With PBEsol, we obtain for Hf$_{5}$Zr$_{2}$C$_{7}$ (space group I4/mmm, #139) ((001)-plane biaxial strain: -2%) a DOS within ~0.4 eV of E$_{F}$ of 0.150 states/eV per atom, a strain-induced change in total energy of 19.97 meV/atom and a mean in-plane stress σ$_{∥}$ (positive = tensile) of -13.43 GPa.